RPBE//rev-vdW-DF2 gives adsorbed AlF2I on Al-terminated Ni2Al3(10-11) (remark: the same calculation in rev-vdW-DF2 missed its lab check on binding energies) a harmonic free energy of adsorption at 10 Pa (200 °C) of -0.70 eV, a harmonic free energy of adsorption at 10 Pa (300 °C) of -0.44 eV and a harmonic free energy of adsorption at 10 Pa (400 °C) of -0.18 eV. optB88-vdW//rev-vdW-DF2 predicts that AlCl on the Al-terminated (110) surface of D0₂₃ ZrAl3 (remark: the same calculation in rev-vdW-DF2 missed its lab check on binding energies; some starts fell apart, so it may be short-lived) has a harmonic free energy of adsorption at 10 Pa (200 °C) of -0.61 eV, a harmonic free energy of adsorption at 10 Pa (300 °C) of -0.38 eV and a harmonic free energy of adsorption at 10 Pa (400 °C) of -0.16 eV. optB88-vdW//rev-vdW-DF2 gives Al(CH3CH(CH2)CH3)2(iPr-amd) adsorbed on Al/Cu-terminated θ-CuAl2(101) (iPr-amd: N,N'-diisopropylacetamidinate) (remark: the same calculation in rev-vdW-DF2 missed its lab check on binding energies) a harmonic free energy of adsorption at 10 Pa (200 °C) of 0.27 eV, a harmonic free energy of adsorption at 10 Pa (300 °C) of 0.61 eV and a harmonic free energy of adsorption at 10 Pa (400 °C) of 0.94 eV. RPBE//rev-vdW-DF2 predicts that IrF5 adsorbed on Ir(100) (remark: the same calculation in rev-vdW-DF2 missed its lab check on binding energies) has a harmonic free energy of adsorption at 10 Pa (200 °C) of -1.26 eV, a harmonic free energy of adsorption at 10 Pa (300 °C) of -0.96 eV and a harmonic free energy of adsorption at 10 Pa (400 °C) of -0.67 eV. RPBE//rev-vdW-DF2 gives AlCp adsorbed on Al/Cu-terminated η2-CuAl(001) (axes b < c < a) (remark: the same calculation in rev-vdW-DF2 missed its lab check on binding energies) a harmonic free energy of adsorption at 10 Pa (200 °C) of 0.35 eV, a harmonic free energy of adsorption at 10 Pa (300 °C) of 0.58 eV and a harmonic free energy of adsorption at 10 Pa (400 °C) of 0.81 eV. optB88-vdW//rev-vdW-DF2 gives Al(C2H5)3 adsorbed on Al-terminated NiAl(100) (remark: the same calculation in rev-vdW-DF2 missed its lab check on binding energies; some starts fell apart, so it may be short-lived) a harmonic free energy of adsorption at 10 Pa (200 °C) of -0.11 eV, a harmonic free energy of adsorption at 10 Pa (300 °C) of 0.18 eV and a harmonic free energy of adsorption at 10 Pa (400 °C) of 0.46 eV. r2SCAN+rVV10//rev-vdW-DF2 gives Ni(iPr-amd)2 adsorbed on Ni/Si-terminated NiSi(010) (axes b < a < c) (iPr-amd: N,N'-diisopropylacetamidinate) (remark: the same calculation in rev-vdW-DF2 missed its lab check on binding energies; the surface itself rearranges) a harmonic free energy of adsorption at 10 Pa (200 °C) of -2.34 eV, a harmonic free energy of adsorption at 10 Pa (300 °C) of -1.97 eV and a harmonic free energy of adsorption at 10 Pa (400 °C) of -1.61 eV. optB88-vdW//rev-vdW-DF2 predicts that CH3CH(CH3)CH(CH3)CH3* on Al/Ru-terminated RuAl(110) (remark: the same calculation in rev-vdW-DF2 missed its lab check on binding energies) has a harmonic free energy of adsorption at 10 Pa (200 °C) of 0.33 eV, a harmonic free energy of adsorption at 10 Pa (300 °C) of 0.58 eV and a harmonic free energy of adsorption at 10 Pa (400 °C) of 0.83 eV.